{"compound": "Ga5AlP4As2", "space_group": "P3m1", "method": "PET-MAD-S 1.6 (machine-learned potential)", "Hill-averaged shear modulus GH [GPa]": 46.88, "isotropic Young's modulus in the Voigt–Reuss–Hill (VRH) scheme [GPa]": 116.4, "elastic stiffness coefficient c11 [GPa]": 142.8, "elastic stiffness coefficient c12 [GPa]": 48.73, "elastic stiffness coefficient c13 [GPa]": 30.49, "elastic stiffness coefficient c33 [GPa]": 169.9}